Simulation summary

We ran r2SCAN+U+rVV10 on TlCaFeCl5 (#15) and found that its band centre from the valence band top (filled shells, Cl 3p) is -2.48 eV. We ran r²SCAN on LiInNb3Cl9 (#2) and found that its band centre from the valence band top (filled shells, Cl 3p) is -4.47 eV. We ran r2SCAN+rVV10 on TlAgHgBr4 (#11) and found that its band centre from the valence band top (filled shells, Hg 5d) is -6.16 eV, its electrons per atom (filled shells, Br 4p) is 5.5 and its band centre from the valence band top (filled shells, Br 4p) is -1.88 eV. When C10H24Ga2I6P2 (#2) is calculated with r2SCAN+rVV10, the band centre from the valence band top (filled shells, H 1s) is -5.21 eV, the electrons per atom (filled shells, I 5p) is 5.3 and the band centre from the valence band top (filled shells, I 5p) is -1.03 eV. When LaCuSnSeS2 (#63) is calculated with r²SCAN, the band centre from the valence band top (filled shells, Sn 5s) is -5.71 eV, the electrons per atom (filled shells, Sn 5p) is 1.5, the electrons per atom (filled shells, Se 4p) is 4.7, the band centre from the valence band top (filled shells, Se 4p) is -2.62 eV, the electrons per atom (filled shells, S 3p) is 4.7 and the band centre from the valence band top (filled shells, S 3p) is -2.84 eV. When Ni2GeSe4 (#62) is calculated with r²SCAN, the band centre from the valence band top (filled shells, Se 4p) is -3.23 eV. We ran r2SCAN+rVV10 on C13H21Cl2Ir (#2) and found that its band centre from the valence band top (filled shells, Cl 3p) is -2.43 eV. We ran r2SCAN+rVV10 on Cs2AuTaSe4 (#70) and found that its band centre from the valence band top (filled shells, Se 4p) is -2.49 eV. We ran r2SCAN+rVV10 on Ba3CuU2S9 (Cm) and found that its band centre from the valence band top (filled shells, U 5f) is -1.00 eV, its electrons per atom (filled shells, S 3p) is 4.7 and its band centre from the valence band top (filled shells, S 3p) is -2.28 eV. When CaLa2Te4 (#63) is calculated with r2SCAN+rVV10, the band centre from the valence band top (filled shells, Te 5p) is -1.63 eV. We ran r2SCAN+U+rVV10 on LiTlMnBr4 (#82) and found that its band centre from the valence band top (filled shells, Br 4p) is -1.93 eV. When KLiCeI5 (C2/c) is calculated with r2SCAN+U, the band centre from the valence band top (filled shells, I 5p) is -1.38 eV.